DFT results

Task: estimate the r2SCAN+U result for the manganese gold oxide MnAuO$_3$ (space group #11).
Answer: average Mn vibrational frequency ω$_{av}$ 275 cm^-1, average Au vibrational frequency ω$_{av}$ 160 cm^-1 and average O vibrational frequency ω$_{av}$ 475 cm^-1

Task: estimate the r²SCAN result for Gd$_3$CuSiS$_7$ (space group #173).
Answer: average Gd vibrational frequency ω$_{av}$ 101 cm^-1, average Cu vibrational frequency ω$_{av}$ 148 cm^-1, average Si vibrational frequency ω$_{av}$ 397 cm^-1 and average S vibrational frequency ω$_{av}$ 253 cm^-1

Q: What does r²SCAN give for CsCl-type ScRh?
A: The average Sc vibrational frequency ω$_{av}$ is 219 cm^-1 and the average Rh vibrational frequency ω$_{av}$ is 137 cm^-1.

Task: estimate the r²SCAN result for tetragonal MnFeAs.
Answer: average Mn vibrational frequency ω$_{av}$ 156 cm^-1, average Fe vibrational frequency ω$_{av}$ 187 cm^-1 and average As vibrational frequency ω$_{av}$ 177 cm^-1

Task: estimate the r²SCAN result for Y3AgGeS7 (space group P63).
Answer: average Ag vibrational frequency ω$_{av}$ 109 cm^-1, average Y vibrational frequency ω$_{av}$ 127 cm^-1, average Ge vibrational frequency ω$_{av}$ 214 cm^-1 and average S vibrational frequency ω$_{av}$ 243 cm^-1

Q: What does r2SCAN+rVV10 give for Sr3LaP3 (space group P213)?
A: The average Sr vibrational frequency ω$_{av}$ is 116 cm^-1, the average La vibrational frequency ω$_{av}$ is 100 cm^-1 and the average P vibrational frequency ω$_{av}$ is 208 cm^-1.

Q: What does r2SCAN+rVV10 give for Cd$_2$Sn$_2$SbP$_3$ (space group #5)?
A: The average Cd vibrational frequency ω$_{av}$ is 97 cm^-1, the average Sn vibrational frequency ω$_{av}$ is 132 cm^-1, the average Sb vibrational frequency ω$_{av}$ is 128 cm^-1 and the average P vibrational frequency ω$_{av}$ is 276 cm^-1.

Q: What does r2SCAN+U+rVV10 give for the gold titanium fluoride AuTiF$_6$ (space group #2)?
A: The average Au vibrational frequency ω$_{av}$ is 103 cm^-1, the average Ti vibrational frequency ω$_{av}$ is 345 cm^-1 and the average F vibrational frequency ω$_{av}$ is 290 cm^-1.